## potassium sodium magnesium arsenide KNaMg2As2 [P4mm, #99]
DFT (PBEsol) results
bulk modulus B: 31 GPa

## In5P3As2 [Imm2, #44]
DFT (PBEsol) results
bulk modulus B: 62 GPa

## Ti3Pt3Ge2C [I-4m2, #119]
PET-OMAD-S (machine-learned potential) results
bulk modulus B: 170 GPa

## W3TiC2Si2 [P3m1, #156]
PET-OMat-S (machine-learned potential) results
bulk modulus B: 218 GPa